| Compound | Space group | System | Theory | Remark | Result |
|---|---|---|---|---|---|
| ordered Ga0.125Al0.875N | Cm | Ta-on-Al substitution, ordered-alloy cell, site 4b, N coordination number 4, mean interatomic distance to these N atoms 1.89 Å | HSE06 | - | shortest Ta–N bond length, q = -1 1.93 angstrom; off-center displacement of Ta (charge state -1) 0.32 angstrom |
| α-trisilicon tetranitride | - | Ta at an interstitial site | HSE06 | - | shortest Ta–N bond length, q = -5 2.21 angstrom |
| ordered Sc0.125Al0.875N | Cm | Ta at an interstitial site, ordered alloy | HSE06 | - | shortest Ta–N bond length, q = +5 1.89 angstrom; shortest Ta–N bond length, q = +4 1.98 angstrom; shortest Ta–N bond length, q = +3 2.08 angstrom; shortest Ta–N bond length, q = +2 2.18 angstrom; shortest Ta–N bond length, q = +1 2.17 angstrom; shortest Ta–N bond length, q = 0 2.26 angstrom |
| aluminium nitride | - | Ta at an interstitial site | DD-RSH-CAM | the guest may have taken a host atom's site | shortest Ta–N bond length, q = +4 1.96 angstrom |
| gallium mononitride | - | Ta at an interstitial site | DD-RSH-CAM | the guest may have taken a host atom's site | shortest Ta–N bond length, q = +3 1.95 angstrom; shortest Ta–N bond length, q = +2 1.98 angstrom |
| h-boron nitride | - | Ta-on-B substitution | r²SCAN+rVV10 | - | shortest Ta–N bond length, q = +2 1.87 angstrom; off-center displacement of Ta (charge state +2) 1.10 angstrom; shortest Ta–N bond length, q = +1 1.91 angstrom; off-center displacement of Ta (charge state +1) 1.22 angstrom; shortest Ta–N bond length, q = 0 1.96 angstrom; off-center displacement of Ta (charge state 0) 1.32 angstrom |
| InAl7N8 | Cm | Ta on Al's site, an ordered alloy, on the 4b site with 4 N neighbours at a mean 1.90 Å | DD-RSH-CAM | - | shortest Ta–N bond length, q = +2 1.93 angstrom; off-center displacement of Ta (charge state +2) 0.05 angstrom; shortest Ta–N bond length, q = +1 1.96 angstrom; off-center displacement of Ta (charge state +1) 0.18 angstrom; shortest Ta–N bond length, q = 0 2.05 angstrom; off-center displacement of Ta (charge state 0) 0.24 angstrom |
| Al7BN8 | Cm | Ta-on-Al substitution, ordered-alloy cell, site 4b, N coordination number 4, mean interatomic distance to these N atoms 1.90 Å | HSE06 | - | shortest Ta–N bond length, q = +2 1.86 angstrom; off-center displacement of Ta (charge state +2) 0.12 angstrom; shortest Ta–N bond length, q = +1 1.97 angstrom; off-center displacement of Ta (charge state +1) 0.13 angstrom; shortest Ta–N bond length, q = 0 1.96 angstrom; off-center displacement of Ta (charge state 0) 0.15 angstrom |